{"formula": "tetragonal RuNi3Sc4", "sg": "P4/mmm", "xc": "r2SCAN", "number of electrons in occupied 3d states per Sc atom": 1.9, "centroid of the occupied Sc 3d PDOS (E_F = 0) [eV]": -2.17, "number of electrons in occupied 3d states per Ni atom": 8.9, "centroid of the occupied Ni 3d PDOS (E_F = 0) [eV]": -2.06, "number of electrons in occupied 4d states per Ru atom": 7.6, "centroid of the occupied Ru 4d PDOS (E_F = 0) [eV]": -2.10}
{"formula": "orthorhombic SnHgBaS4", "sg": "Ama2", "xc": "r2SCAN+rVV10", "hole effective mass along b [mₑ]": 0.86, "hole eff. mass (a direction) [mₑ]": 1.1, "hole mass parallel to the c-axis [mₑ]": 1.4}